Simulation summary

## Ti2NiPtGa2 in P-6m2
r2SCAN meta-GGA results
unsigned quadrupole coupling constant (QCC) of Ni: 9.09 MHz
highest Ni NQR frequency: 4.55 MHz

## TmPtGe2 in Immm
r2SCAN meta-GGA results
shortest Ge–Ge distance: 2.36 Å
minimum Pt–Ge interatomic distance: 2.47 Å
minimum Tm–Ge interatomic distance: 2.96 Å